{"compound": "orthorhombic AlW", "space_group": "Cmmm", "system": "in the NbAl lattice", "method": "MS2", "density of states within about 0.2 eV of the Fermi energy [states/eV per atom]": 0.727, "Fermi-surface average of v_F [10⁵ m/s]": 6.002}
{"compound": "tetragonal Ni4PdCo2Fe", "space_group": "P-4m2", "method": "r2SCAN+rVV10", "density of states within about 0.2 eV of the Fermi energy [states/eV per atom]": 0.761, "spin polarization near E_F [%]": -63.35, "maximum local spin moment [μB]": 2.972}
{"compound": "tetragonal Co6FeMn", "space_group": "P4/mmm", "method": "DFT (PBE)", "density of states within about 0.2 eV of the Fermi energy [states/eV per atom]": 1.455, "spin polarization near E_F [%]": -19.96, "maximum local spin moment [μB]": 2.547}
{"compound": "orthorhombic Ni4CeGe", "space_group": "Cmmm", "method": "optB86b-vdW", "remark": "doubtful", "density of states within about 0.2 eV of the Fermi energy [states/eV per atom]": 1.164}
{"compound": "AuCu3-type In3Y", "method": "rSCAN", "density of states within about 0.2 eV of the Fermi energy [states/eV per atom]": 0.450}
{"compound": "TiGe", "space_group": "Fm-3m", "method": "DFT (PBE)", "density of states within about 0.2 eV of the Fermi energy [states/eV per atom]": 0.320, "Fermi-surface average of v_F [10⁵ m/s]": 3.497}
{"compound": "CoGe", "space_group": "P63/mmc", "method": "DFT (PBEsol)", "density of states within about 0.2 eV of the Fermi energy [states/eV per atom]": 0.542, "Fermi-surface average of v_F [10⁵ m/s]": 5.097}
{"compound": "PbSi2CGe2", "space_group": "P3m1", "method": "DFT (PBE)", "density of states within about 0.2 eV of the Fermi energy [states/eV per atom]": 0.286}